We ran diffusion Monte Carlo on cohesion (with LDA's fixed nodes, against r2SCAN) on B1 NaH and found that its change in cohesive energy on going from DFT to diffusion QMC is 0.03 eV per atom.
We ran diffusion Monte Carlo on cohesion (with LDA's fixed nodes, against r2SCAN) on As4 Ba1 Be4 Sr1 (space group Cmmm, #65) and found that its change in cohesive energy on going from DFT to diffusion QMC is -0.24 eV per atom.
When Be2 S1 Se1 (space group I-42d, #122) is calculated with diffusion Monte Carlo on cohesion (with LDA's fixed nodes, against r2SCAN+rVV10), the change in cohesive energy on going from DFT to diffusion QMC is -0.27 eV per atom.
When CsCl-type NH₄Cl (space group P-43m, #215) is calculated with diffusion Monte Carlo on cohesion (with LDA's fixed nodes, against r2SCAN+rVV10), the change in cohesive energy on going from DFT to diffusion QMC is 0.00 eV per atom and the reduction in cohesive energy by diffusion Monte Carlo is 0.00 eV per atom.
When ScBe2CN (space group P3m1) is calculated with diffusion Monte Carlo on cohesion (with LDA's fixed nodes, against r2SCAN+rVV10), the change in cohesive energy on going from DFT to diffusion QMC is -0.33 eV per atom.
We ran diffusion Monte Carlo on cohesion (with LDA's fixed nodes, against r2SCAN) on β-TeO₃ and found that its change in cohesive energy on going from DFT to diffusion QMC is -0.41 eV per atom.
When anti-K2NiF4-type Ca₄Sb₂O is calculated with diffusion Monte Carlo on cohesion (with LDA's fixed nodes, against r2SCAN+rVV10), the change in cohesive energy on going from DFT to diffusion QMC is -0.35 eV per atom.
When ClO2F (space group P212121) is calculated with diffusion Monte Carlo on cohesion (with LDA's fixed nodes, against r2SCAN+rVV10), the change in cohesive energy on going from DFT to diffusion QMC is -0.34 eV per atom.
When Cl1 F3 (space group P-1, #2) is calculated with diffusion Monte Carlo on cohesion (with LDA's fixed nodes, against r2SCAN+rVV10), the change in cohesive energy on going from DFT to diffusion QMC is -0.29 eV per atom.
When 3C-SiC (space group F-43m, #216) is calculated with diffusion Monte Carlo on cohesion (with LDA's fixed nodes, against r2SCAN+rVV10), the change in cohesive energy on going from DFT to diffusion QMC is -0.14 eV per atom.
We ran diffusion Monte Carlo on cohesion (with LDA's fixed nodes, against r2SCAN+rVV10) on Na1 S2 Sc1 (space group R-3m, #166) and found that its change in cohesive energy on going from DFT to diffusion QMC is -0.15 eV per atom.
We ran diffusion Monte Carlo on cohesion (with LDA's fixed nodes, against r2SCAN) on Li₄P₄O₈N₄H₄·4H₂O (space group P-1, #2) and found that its change in cohesive energy on going from DFT to diffusion QMC is 0.03 eV per atom.
When Li1 Sb1 Sr1 (space group Pnma, #62) is calculated with diffusion Monte Carlo on cohesion (with LDA's fixed nodes, against r2SCAN+rVV10), the change in cohesive energy on going from DFT to diffusion QMC is -0.14 eV per atom.
We ran diffusion Monte Carlo on cohesion (with LDA's fixed nodes, against r2SCAN) on Br2 Mg3 S4 Si1 (space group P2₁, #4) and found that its change in cohesive energy on going from DFT to diffusion QMC is -0.02 eV per atom.
When S (space group R-3, #148) is calculated with diffusion Monte Carlo on cohesion (with LDA's fixed nodes, against r2SCAN+rVV10), the change in cohesive energy on going from DFT to diffusion QMC is -0.21 eV per atom.
When Cs1 I2 Rb1 (space group R-3m, #166) is calculated with diffusion Monte Carlo on cohesion (with LDA's fixed nodes, against r2SCAN), the change in cohesive energy on going from DFT to diffusion QMC is 0.14 eV per atom.